Simulation summary

HSE06 ΔSCF on r2SCAN+rVV10 geometries run on silicon (100) surface (2×1) whose dimers each carry one hydrogen atom and one NH2 group, with all the groups on the same side of the row, C atom (in C5H8O2; bonded to 3 H and C; one of 2 alike) of reacted acetylacetone (enol) (inserted into a surface Si-Si bond), surface coverage 0.85 nm⁻² (remark: not checked against measurements; other products may be lower) finished: core-level C 1s binding-energy shift relative to C bonded to 3 H and C in gaseous Hacac, a mean over 2 such atoms = -1.66 eV
transition-state theory on r2SCAN+rVV10 with PBEsol's prefactor run on single carbon atom on the (211) face of tungsten (remark: this method missed its lab check on barriers; the program warned about an electronic state; the slab's magnetism may be an artefact) finished: hopping rate per path in the easiest direction at 25 °C = 0.10 s⁻¹, hopping rate per path in the easiest direction at 100 °C = 63 s⁻¹, hopping rate per path in the easiest direction at 250 °C = 92000 s⁻¹, hopping rate per path in the easiest direction at 400 °C = 5.2e+06 s⁻¹
harmonic transition-state theory on rev-vdW-DF2 run on elementary step MoF6* → MoF5* + F* on the Si termination of tetragonal MoSi2(112) at 19.4 nm⁻² Mo precoverage, supercell area of 1.24 nm² (remark: this method missed its lab check on clean surfaces' barriers; an adsorbed state may be short-lived; may be too fast, as any rise to the separated fragments isn't counted; further bonds break past the saddle) finished: log10(kf/s⁻¹) at 200 °C = 12.5, log10(kf/s⁻¹) at 300 °C = 12.6, log10(kf/s⁻¹) at 400 °C = 12.7
HISS run on H interstitial close to the Ge(001)/SiO2 interface, 4.2 Å from interface 2 into the Ge, 2×Ge bonds at Q = +1, 1×Ge bonds at Q = -1, EF at Ge valence-band top, chemical potential from the isolated H2 molecule (remark: one site in one model; not checked against measurements) finished: formation energy of the 0 charge state = 1.47 eV
harmonic transition-state theory on RPBE//rev-vdW-DF2 run on loss of one Cl atom from adsorbed Hf(NH3)Cl3 to the Hf/N-terminated HfN(100) surface, leaving Hf(NH3)Cl2* and Cl* finished: log10(kf/s⁻¹) at 200 °C = 8.2, log10(kf/s⁻¹) at 300 °C = 8.9, log10(kf/s⁻¹) at 400 °C = 9.4, base-10 logarithm of the per-site reverse rate constant in s⁻¹ at 300 °C and unit coverages = 6.8
ωB97X-D3(BJ) run on the gas-phase protolysis Cu(P(CH3)3)Cp + HCOOH → Cu(P(CH3)3)(HCOO) + CpH finished: Cu–C bond distance (reacting bond, first reactant) = 2.22 angstrom, Mayer bond order (MBO) of the reactive Cu–C bond in the first reactant = 1.34, Hirshfeld charge of Cu in the first reactant = 0.28 e, second reactant's reacting H–O bond length = 0.97 angstrom, BO_Mayer(H–O) of the reacting bond in reactant 2 = 0.95
LAK on r2SCAN geometries run on amorphous multicomponent oxide with In, Ga and Zn cations in a mole ratio of 5:1:6, In atom (bonded to 6 O; 3.77 Å from the defect) at interstitial H (charge -1; as H on metal; nearest metals In at 1.8 Å, In at 1.9 Å, In at 2.8 Å, Ga at 3.1 Å and In at 3.5 Å) (remark: such values missed their lab check, which had only other elements; a learned potential made the glass; usually not the lowest form at this charge; includes a lasting rearrangement of the glass) finished: QCC C_Q for In-115 = -189 MHz
PBEsol ΔSCF on r2SCAN+rVV10 geometries run on aminated (001) surface of monoclinic HfO2 with 3.8 bridging NH2 and 3.8 bridging OH groups per nm², surface Hf atom (bonded to 5 O and N, and to N of the adsorbate; 1.2 Å below the adsorbate-free surface's top heavy atom) beside intact adsorbed pyridine, surface coverage 0.95 nm⁻² (remark: its lab check passed, but had no case like this; the surface is metastable, as it has a lower form; less sure for a transition metal in a compound) finished: XPS chemical shift of Hf 4f7/2 from the substrate component = -0.13 eV